Calculated properties

When trigonal YAl2Ge2 [P-3m1] is calculated with PET-OMat-S (machine-learned potential), the heat of formation is -0.42 eV/atom.